- Ba3Al3N5 [P-1]: HSE06 calculated band gap E_g 2.79 eV